compound; symmetry; case; theory; remark; result
Bi2Pd; Fm-3m; neutral point defect Pd_Bi, Pd-rich limit, 24-atom supercell; SCAN; doubtful: it includes the strain energy of another functional's geometry; energy of formation 0.6 eV
Zn7Al; C2/m; neutral point defect V_Zn (next to 12 Zn), Al-rich limit, 32-atom supercell; optB88-vdW; doubtful: it includes the strain energy of another functional's geometry; energy of formation 0.0 eV
ScCoGe (10-10) surface; P-62m; film 11.0 angstroms in thickness; GGA-PBEsol; -; calculated E_g 0.0 eV
NiV2Se6; C2/m; point defect Hf_V, substitution level 1/6; optB88-vdW; doubtful: it includes the strain energy of another functional's geometry; ΔE_sub -1.3 eV
MgTiPt6; P4/mmm; point defect W_Ti, substitution level 1/4; PET-OMat-S (machine-learned potential); -; ΔE_sub 2.3 eV
Hf3Nb2Mo3C4; P3m1; W substituting for Mo (site 2 of 3), 1 in 12; GGA-PBEsol; -; electronic DOS in a window of about ±0.4 eV centered on the Fermi energy 0.685 states/eV per atom
Ta6RhPt5 (001) surface; Immm; film 17.8 angstroms in thickness; HISS; -; electronic DOS in a window of about ±0.2 eV centered on the Fermi energy 0.478 states/eV per atom
Cr2C; I4/mcm; -; SevenNet-l3i5 (machine-learned potential); -; volume per atom 9 Å^3/atom
CaHSBr; P63mc; Se substituting for Br, 1 in 18; B3LYP; -; "calculated widest band gap in the vicinity of the Fermi level 3.063 eV; calculated E_gap (HOMO-LUMO) 2.045 eV; M_tot per cell 1 Bohr magnetons"
CaSb2; Fddd; -; GGA-PBEsol; doubtful; electronic DOS in a window of about ±0.4 eV centered on the Fermi energy 0.320 states/eV per atom
FeBi2F8 (100) surface; C2/m; film 9.3 angstroms in thickness; r2SCAN+rVV10; -; electron affinity (EA) 2.7 eV
MgAl2GeN4; I-42m; neutral point defect Al_Mg, periodic cell with 40 atoms; optB86b-vdW; -; "calculated widest band gap in the vicinity of the Fermi level 3.321 eV; calculated E_gap (HOMO-LUMO) 0.000 eV"
ZrNb2Mo (110) surface; P4/mmm; film 9.1 angstroms in thickness; HSE; -; calculated E_g 0.0 eV
Pb7SSe4Te2; Fmm2; point defect In_Pb (site 3 of 7), substitution level 1/14; AM05; doubtful; "M_tot per cell 0.013 Bohr magnetons; maximum local spin moment 0.003 Bohr magnetons"
TaWCr2; P4/mmm; point defect Hf_Ta, x_Hf = 25%; DFT-LDA; -; electronic DOS in a window of about ±0.4 eV centered on the Fermi energy 0.747 states/eV per atom
WMo3S4Se4; Pmm2; neutral point defect Se_Mo (site 1 of 3), 24-atom simulation cell, with respect to the elemental phases; r²SCAN; doubtful: it includes the strain energy of another functional's geometry; energy of formation 6.3 eV